## a-InGaZnO4, O atom (bonded to 1 In and 2 Ga; 3.49 Å from the defect) at interstitial H (charge -1; as a hydroxyl; nearest metals Ga at 2.4 Å, Zn at 2.6 Å, In at 2.8 Å, Ga at 3.1 Å and Zn at 3.3 Å)
r²SCAN results
remark: not checked against measurements; a learned potential made the glass; metals trap two of the electrons, and in HSE06 such forms are almost never as stable as charge +1; includes a lasting rearrangement of the glass; without the cell's charged background, about 0.2 eV higher per unit of positive charge; with the core hole its sign may differ
O 1s BE shift (initial state only) vs. mean O BE of the defect-free film: 0.43 eV
O 1s BE shift (initial state only, same atom, defective minus pristine): 0.14 eV